amorphous HfO2 with 6.7 OH per nm², reaction HfCl4 → HfCl3* + Cl* at a full inhibitor layer of isopropanol (bound by iPrOH + OH* → C3H7O* + H2O; 5.0 per nm²), 1.19 nm² cell, gas at 10 Pa by transition-state theory on rev-vdW-DF2//r²SCAN+rVV10 (remark: not checked against measurements; from a constrained structure, not a true saddle; includes a rearrangement of the surface; one patch of a glass that a learned potential made; other bonds change too; the product can fall back, so it assumes a further step that takes 1 s; with estimated vibrations) → log10 of the net turnover frequency in s⁻¹ at 150 °C, neglecting competing reactions -14.1, log10 of the net turnover frequency in s⁻¹ at 250 °C, neglecting competing reactions -11.7, log10 of the net turnover frequency in s⁻¹ at 350 °C, neglecting competing reactions -10.2
TiN(100) (clean surface), reaction Mo(CO)6 → Mo(CO)5* + CO* at a full inhibitor layer of hexafluoroacetylacetone (enol) (bound by Hhfac → C5HO2F6* + ½ H2; 2.8 per nm²), surface cell area 1.78 nm², p = 10 Pa by transition-state theory on r²SCAN+rVV10 (remark: not checked against measurements; from a constrained structure, not a true saddle; its electronic state is in doubt; the final products' energy is unknown; with estimated vibrations) → log10 of the net turnover frequency in s⁻¹ at 150 °C, neglecting competing reactions -53.0, log10 of the net turnover frequency in s⁻¹ at 250 °C, neglecting competing reactions -43.3, log10 of the net turnover frequency in s⁻¹ at 350 °C, neglecting competing reactions -36.6
non-crystalline SiO2 with 4.1 surface OH groups per square nanometer, reaction Mo(MeCp)(CO)2(NO) → Mo(MeCp)(CO)(NO)* + CO (Mo(MeCp)(CO)2(NO) = dicarbonyl(methylcyclopentadienyl)(nitrosyl)molybdenum) at a full inhibitor layer of (dimethylamino)trimethylsilane (bound by SiMe3(NMe2) + H* → SiC3H9* + C2H7N; 2.8 per nm²), surface cell area 1.45 nm², p = 10 Pa by transition-state theory on HSE06-D3(BJ)//r²SCAN+rVV10 (remark: not checked against measurements; one patch of a glass that a learned potential made; the slab has a lower form; with estimated vibrations) → log10 of the net turnover frequency in s⁻¹ at 150 °C, neglecting competing reactions -25.1, log10 of the net turnover frequency in s⁻¹ at 250 °C, neglecting competing reactions -20.7, log10 of the net turnover frequency in s⁻¹ at 350 °C, neglecting competing reactions -17.7
bare Cu(111), reaction [C3H7O]* + HfCp(NMe2)3 → NMe2* + [C3H7O]Hf(C5H5)(NMe2)2 (HfCp(NMe2)3 = (cyclopentadienyl)tris(dimethylamido)hafnium) at a full inhibitor layer of isopropanol (bound by iPrOH → C3H7O* + ½ H2; 3.4 per nm²), 1.48 nm² cell, gas at 10 Pa by transition-state theory on r²SCAN+rVV10 (remark: not checked against measurements; an unconfirmed saddle; with estimated vibrations) → log10 of the net turnover frequency in s⁻¹ at 150 °C, neglecting competing reactions -16.3, log10 of the net turnover frequency in s⁻¹ at 250 °C, neglecting competing reactions -13.7, log10 of the net turnover frequency in s⁻¹ at 350 °C, neglecting competing reactions -11.8
bare Pt(111) surface, reaction HfCl4 → HfCl3* + Cl* at a full inhibitor layer of pyridine (bound by pyridine → C5H4N* + ½ H2; 4.2 per nm²), surface cell area 1.67 nm², p = 10 Pa by transition-state theory on rev-vdW-DF2//r²SCAN+rVV10 (remark: not checked against measurements; the inhibitors move aside, over an unknown barrier; the product can fall back, so it assumes a further step that takes 1 s; with estimated vibrations) → log10 of the net turnover frequency in s⁻¹ at 150 °C, neglecting competing reactions -29.5, log10 of the net turnover frequency in s⁻¹ at 250 °C, neglecting competing reactions -26.2, log10 of the net turnover frequency in s⁻¹ at 350 °C, neglecting competing reactions -24.0
bare Ru(0001) surface, reaction HfCl4 → HfCl3* + Cl* at a full inhibitor layer of pivalic acid (bound by tBuCOOH → C5H9O2* + ½ H2; 3.8 per nm²), less one molecule per cell,, surface cell area 1.57 nm², p = 10 Pa by transition-state theory on r²SCAN+rVV10 (remark: not checked against measurements; from a constrained structure, not a true saddle; the inhibitors move aside, over an unknown barrier; the rate leaves out the wait in a deeper state, so may be far too fast; the top may be a constrained point on the way into the layer; with estimated vibrations) → log10 of the net turnover frequency in s⁻¹ at 250 °C, neglecting competing reactions -0.5, log10 of the net turnover frequency in s⁻¹ at 350 °C, neglecting competing reactions -0.4
amorphous Si3N4 with 4.3 NH2 and 4.3 NH per 100 Å² of surface, reaction C8H18O3P* + H* → C8H18 + HO3P* at a full inhibitor layer of octylphosphonic acid (bound by OctPO3H2 + NH2* → PC8H18O3* + NH3; 4.3 per nm²), slab cell with a surface area of 1.16 nm² by transition-state theory on rev-vdW-DF2//r²SCAN+rVV10 (remark: r2SCAN+rVV10 missed its lab check on layers' densities and losses; its edge-sharing tetrahedra may be unusually reactive; one patch of a glass that a learned potential made; other bonds change too; the slab has a lower form) → log10 of the net turnover frequency in s⁻¹ at 150 °C, neglecting competing reactions -17.9, log10 of the net turnover frequency in s⁻¹ at 250 °C, neglecting competing reactions -11.9, log10 of the net turnover frequency in s⁻¹ at 350 °C, neglecting competing reactions -7.8, log10 of the net turnover frequency in s⁻¹ at 450 °C, neglecting competing reactions -4.8
bare CoSi2(111), ending in a Si-Co-Si trilayer, reaction C5H14NSi* → CH3* + C4H11NSi* at a full inhibitor layer of (dimethylamino)trimethylsilane (bound by SiMe3(NMe2) → SiC5H14N* + H*; 2.7 per nm²), 1.10 nm² cell by transition-state theory on rev-vdW-DF2//r²SCAN+rVV10 (remark: r2SCAN+rVV10 missed its lab check on layers' densities and losses; faster ways of decomposing weren't searched; the products may lie far above their lowest places; with estimated vibrations) → log10 of the net turnover frequency in s⁻¹ at 150 °C, neglecting competing reactions -16.2, log10 of the net turnover frequency in s⁻¹ at 250 °C, neglecting competing reactions -10.7, log10 of the net turnover frequency in s⁻¹ at 350 °C, neglecting competing reactions -6.9, log10 of the net turnover frequency in s⁻¹ at 450 °C, neglecting competing reactions -4.2
bare W(110) surface, reaction [C5H14NSi]* + Si(OH)(OtBu)3 → OH* + [C5H14NSi]Si(OtBu)3* (Si(OH)(OtBu)3 = tris(tert-butoxy)(hydroxy)silane) at a full inhibitor layer of (dimethylamino)trimethylsilane (bound by SiMe3(NMe2) → SiC5H14N* + ½ H2; 2.0 per nm²), surface cell area 1.48 nm², p = 10 Pa by transition-state theory on r²SCAN+rVV10 (remark: not checked against measurements; from a constrained structure, not a true saddle; the final products' energy is unknown; with estimated vibrations) → log10 of the net turnover frequency in s⁻¹ at 150 °C, neglecting competing reactions -47.8, log10 of the net turnover frequency in s⁻¹ at 250 °C, neglecting competing reactions -39.5, log10 of the net turnover frequency in s⁻¹ at 350 °C, neglecting competing reactions -33.8
wurtzite CoO(0001) with 5.7 bridging OH per nm² (a model of cobalt's native oxide), reaction SiMe2(NMe2)2 → SiMe2(NMe2)* + NMe2* (SiMe2(NMe2)2 = bis(dimethylamino)dimethylsilane), 1.40 nm² cell, gas at 10 Pa by transition-state theory on HSE06-D3(BJ)//r²SCAN+rVV10 (remark: r2SCAN+rVV10 missed its lab check on sticking probabilities; includes a rearrangement of the surface; the product can fall back, so it assumes a further step that takes 1 s) → log10 of the net turnover frequency in s⁻¹ at 150 °C, neglecting competing reactions -1.9, log10 of the net turnover frequency in s⁻¹ at 250 °C, neglecting competing reactions -3.5, log10 of the net turnover frequency in s⁻¹ at 350 °C, neglecting competing reactions -5.2, log10 of the net turnover frequency in s⁻¹ at 450 °C, neglecting competing reactions -6.5
amorphous WO3 with 4.1 OH per nm² (a model of tungsten's native oxide), reaction O-H* + HfCl4 → O-HfCl3* + HCl at a full inhibitor layer of trimethoxy(propyl)silane (bound by Si(nPr)(OMe)3 + H* → SiC5H13O2* + CH4O; 2.0 per nm²), 1.46 nm² cell, gas at 10 Pa by transition-state theory on optB88-vdW//r²SCAN+rVV10 (remark: not checked against measurements; a higher saddle may lie on the way; an unconfirmed saddle; one patch of a glass that a learned potential made; with estimated vibrations) → log10 of the net turnover frequency in s⁻¹ at 150 °C, neglecting competing reactions -5.1, log10 of the net turnover frequency in s⁻¹ at 250 °C, neglecting competing reactions -4.2, log10 of the net turnover frequency in s⁻¹ at 350 °C, neglecting competing reactions -3.6